Simulation summary

We ran r²SCAN on a-Sr<sub>0.9</sub>Zr<sub>0.1</sub>O<sub>1.1</sub> on a 4H-SiC substrate (remark: a learned potential made the glass) and found that its dielectric layer mass density is 4.19 g/cm^3 and its electronic contribution to the insulator's dielectric constant is 3.26.
We ran r²SCAN on a-La<sub>0.7</sub>Si<sub>0.3</sub>O<sub>1.65</sub> on a gallium nitride substrate (remark: a learned potential made the glass) and found that its dielectric layer mass density is 5.31 g/cm^3 and its electronic contribution to the insulator's dielectric constant is 3.63.
When amorphous B0.8Ba0.2O1.4 on 4H-SiC is calculated with r²SCAN (remark: a learned potential made the glass), the dielectric layer mass density is 2.74 g/cm^3 and the electronic contribution to the insulator's dielectric constant is 2.29.
When amorphous Ti0.8Nb0.2O2.1 on 4H-SiC is calculated with r²SCAN (remark: a learned potential made the glass), the dielectric layer mass density is 3.52 g/cm^3 and the electronic contribution to the insulator's dielectric constant is 4.63.